Computed values

| Compound | Symmetry | Case | Method | Remark | net magnetization [μB/atom] |
|---|---|---|---|---|---|
| rhombohedral Zr2VGa3 | R-3m, rhombohedral | - | AM05 | - | 0.0 |
| V4IBr7 | P3m1 | - | rVV10 | not the ground state | 1.0 |
| tetragonal AuFeI4 | I-4, tetragonal | - | GGA-PBEsol | not the ground state | 0.8 |
| TaAgCo4 | F-43m | on the lattice of TaRhCo4 | r²SCAN | - | 0.9 |
| tetragonal HfScCu | P4/nmm, tetragonal | on the lattice of HfTiCu | GGA-PBEsol | doubtful: two programs disagree under PBEsol | 0.2 |
| rhombohedral MgRhF6 | R-3, rhombohedral | - | GGA-PBEsol | - | 0.1 |
| rhombohedral CuHfO3 | R3c, rhombohedral | - | r²SCAN | - | 0.2 |
| orthorhombic TiMnAu4 | Cmmm, orthorhombic | - | HSE | - | 0.8 |
| rhombohedral VFeF6 | R-3, rhombohedral | +1% biaxial strain in the (0001) plane | GGA-PBEsol | - | 0.4 |
| tetragonal Fe3CoNi2 | P4/mmm, tetragonal | - | GGA-PBEsol | - | 1.7 |
| orthorhombic MnPt5 | Cmmm, orthorhombic | -1% biaxial strain in the (010) plane | r2SCAN+rVV10 | - | 0.9 |
| tetragonal Sr2Cr3As2O2 | I-4m2, tetragonal | -3% biaxial strain in the (001) plane | HSE | - | 0.4 |